We ran revM11 on SrBaSSe in R3m and found that its calculated minimum direct band gap is 8.181 eV.

When tetragonal SnZn2Se4 in I-4 is calculated with RS-DDH, the calculated minimum direct band gap is 1.750 eV.

We ran hybrid DFT (HSE06) on rhombohedral ordered AlP0.5Sb0.5 in R3m and found that its calculated minimum direct band gap is 1.107 eV.

We ran hybrid DFT (HSE06) on rhombohedral ordered Sc0.5Al0.5N in R-3m (uniaxial [11-20] strain of -0.8%) and found that its calculated minimum direct band gap is 3.849 eV.